First-principles data

With DFT-PBE, we obtain for CuVOTe in P4/nmm (-0.5% biaxial strain in the (001) plane) an electronic DOS in a window of about ±0.2 eV centered on the Fermi energy of 0.442 states/eV per atom, a spin polarisation in the vicinity of the Fermi level of 76.20 % and a maximum site-projected spin moment of 1.925 μ_B.

With optB88-vdW, we obtain for VWC<sub>2</sub> in Pmm2 (biaxially strained by -3% in the (001) plane) an electronic DOS in a window of about ±0.2 eV centered on the Fermi energy of 0.671 states/eV per atom, an avg. Fermi velocity v<sub>F</sub> of 3.095 10⁵ m/s, an E(ε) − E(0) of 41.66 meV/atom and an average in-plane normal stress (+ tensile, − compressive) of -23.86 GPa.

With DFT-PBEsol, we obtain for ordered Hf<sub>0.5</sub>Zr<sub>0.5</sub>Se<sub>2</sub> in P-4m2 a formation enthalpy of -1.1 eV/atom.

With optB86b-vdW+U, we obtain for HfZr<sub>2</sub>TiSe<sub>8</sub> in Amm2 a directional harmonic mean hole mass ⟨1/m<sub>h</sub>*⟩⁻¹ of 0.295 m0.